Calculated properties

Pb2FeAsO6 (Fm-3m) (under 5 GPa) was studied in DFT-r2SCAN, where its largest spin moment on one atom equals 4.076 μB.